Computed values

Calculations on P63/mmc Zr2InN(10-10) on P4/nmm Ba2OTe(001) with r2SCAN+rVV10 yield a d_min (film–substrate) of 3.08 Å and an interface dipole potential of 1.78 eV. Calculations on orthorhombic CaHfO₃ [No. 62] with r²SCAN yield a crystal density of 6.98 g/cm³, an energy above the convex hull of competing phases of -38 meV atom⁻¹ and a cohesive energy per atom of 7.05 eV atom⁻¹. Calculations on Pd(001) deposited on ZnWO₄(010) (wolframite type) with r2SCAN+rVV10 yield an interfacial separation of 2.06 Å. With r2SCAN+rVV10 with HSE06 band edges, we obtain for hexagonal ScB₂(0001) on top of cubic SrTiO₃(100), lattice match 3 (remark: this method failed a lab check: a barrier's change between two metals on one substrate) an n-type SBH of -0.00300 eV and a p-type SBH of 3.34 eV. Calculations on cubic PbTiO₃(100) with a hexagonal NbB₂(0001) overlayer with r2SCAN+rVV10 (remark: this method failed a lab check: work of separation) yield an interface separation energy of 3.00 J/m2. With r2SCAN+rVV10 with HSE06 band edges, we obtain for a cubic TlBr(110)/tetragonal CuGaS₂(101) heterostructure an Ev(TlBr) - Ev(CuGaS₂) of -1.34 eV and an Ec(TlBr) - Ec(CuGaS₂) of -1.67 eV. Calculations on a γ-KNO₃(112̄0)/hexagonal PbI₂(0001) heterostructure with r2SCAN+rVV10 with HSE06 band edges yield an Ev(KNO₃) - Ev(PbI₂) of -1.25 eV and an Ec(KNO₃) - Ec(PbI₂) of 1.60 eV. Calculations on Pnma Ca2Sn(001) on Pcca BiGaO3(001), fit 2 with r2SCAN+rVV10 with HSE06 band edges yield an Ev(Ca₂Sn) - Ev(BiGaO₃) of 2.92 eV and an Ec(Ca₂Sn) - Ec(BiGaO₃) of 0.360 eV. Calculations on an orthorhombic Ag₂SiO₃(001)/hexagonal CdSe(101̄0) heterostructure with r2SCAN+rVV10 with HSE06 band edges yield an Ev(Ag₂SiO₃) - Ev(CdSe) of 0.543 eV and an Ec(Ag₂SiO₃) - Ec(CdSe) of 1.11 eV. Calculations on CoAl(110) on Sr-ended SrHfO3(101) (orthorhombic perovskite structure) with r2SCAN+rVV10 yield an interfacial separation of 2.38 Å. Calculations on Zn0.5625Cd0.4375Se/Zn0.8125Cd0.125Mg0.0625S0.1875Se0.8125 on Zn0.75Cd0.25Se(001) with HSE06 with spin–orbit coupling yield an Ec(Zn₀.₈₁₂₅Cd₀.₁₂₅Mg₀.₀₆₂₅S₀.₁₈₇₅Se₀.₈₁₂₅) - Ec(Zn₀.₅₆₂₅Cd₀.₄₃₇₅Se) of 0.319 eV, an Ev(Zn₀.₅₆₂₅Cd₀.₄₃₇₅Se) - Ev(Zn₀.₈₁₂₅Cd₀.₁₂₅Mg₀.₀₆₂₅S₀.₁₈₇₅Se₀.₈₁₂₅) of 0.123 eV, a calculated band gap of Zn₀.₅₆₂₅Cd₀.₄₃₇₅Se of 1.79 eV and a calculated band gap of Zn₀.₈₁₂₅Cd₀.₁₂₅Mg₀.₀₆₂₅S₀.₁₈₇₅Se₀.₈₁₂₅ of 2.23 eV. With r2SCAN+rVV10, we obtain for tetragonal BaTiO₃(100) with a cubic AuZn(100) overlayer a d_min (film–substrate) of 2.02 Å and an interface dipole potential of -0.0413 eV.